compound  system  functional  remark  result
the reaction HCOOH* → COOH* + H* on Ru(10-15) precovered with 1.8 PhEt per nm²  1.69 nm² cell, PhEt: ethylbenzene  optB88-vdW//rev-vdW-DF2  not checked against measurements; an adsorbed state may be short-lived  energy of reaction with all species adsorbed separately -0.61 eV
elementary step MoNBr2* → MoBr2* + N* over Mo/N-terminated β-Mo2N(001)  -  optB88-vdW//rev-vdW-DF2  this method puts whole depositions too far uphill  energy of reaction with all species adsorbed separately -0.11 eV
LiF surface with (100) orientation  ligand transfer F* + SiHCl(CH3)2 → Cl* + SiHF(CH3)2, which hands Cl to a top Li atom (originally bonded to 5 F), periodic surface cell, 1.18 nm² in area  RPBE//r²SCAN+rVV10  not checked against measurements; the product has a lower form  overall reaction energy, separated reactants to separated products 1.20 eV; reaction energy of the product desorption step 0.13 eV
the reaction Hf(CH3)2Cp2* → Hf(CH3)2(Cp)* + (Cp)* on Hf/N-terminated HfN(100)  -  r²SCAN+rVV10//rev-vdW-DF2  this method puts whole depositions too far uphill; an adsorbed state has a lower form, perhaps behind a barrier  energy of reaction with all species adsorbed separately -2.05 eV